{"compound": "alpha-quartz SiO2", "space_group": "P3221", "system": "Ag on Si's site, charge -2, spin 1/2, about C2 symmetry, nucleus: Ag with 4 O at 1.98 to 2.19 Å, part of the defect and with the most spin", "method": "PBEsol on HSE06 geometries", "remark": "transition-metal guests' couplings missed their lab check; the orbital term is left out, and may be large", "a_iso(¹⁰⁷Ag) [MHz]": -75.1, "(A∥ − A_iso)/2 for ¹⁰⁷Ag [MHz]": -29.8}
{"compound": "zincite (ZnO)", "system": "Ag dopant on a Zn site, charge 0, spin 1/2, about C3v symmetry, nucleus: Ag with 4 O at 2.08 to 2.21 Å, part of the defect and with the most spin", "method": "PBEsol on HSE06 geometries", "remark": "transition-metal guests' couplings missed their lab check; the orbital term is left out, and may be large", "a_iso(¹⁰⁷Ag) [MHz]": 42.1, "(A∥ − A_iso)/2 for ¹⁰⁷Ag [MHz]": -22.1}